First-principles data

crystal & space group & functional & lowest q = 0 optical phonon frequency ν_opt (minus sign if imaginary) [cm^-1] \\
\hline
Ti3Rh5Al4 & Pmm2 & MACE-MPA-0 (machine-learned potential) & -32.75 \\